Computed values

- Hf2Mn4CuGa2C3 [Cmcm]: r2SCAN formation enthalpy -0.39 eV per atom
- Co3Ir4Sb [P4/mmm]: r2SCAN ρ_calc 16.09 g cm⁻³, ΔE vs. competing phases 160 meV atom⁻¹, cohesive energy (E_coh) 5.57 eV per atom, Fermi-level density of states 0.52 per eV per atom
- Ba1 Mn1 Sb2 [I4/mmm], (101) surface: r2SCAN γ_surf 0.62 J m-2
- Mo1 N5 Zr3 [P-1]: r2SCAN+rVV10 formation enthalpy -1.58 eV per atom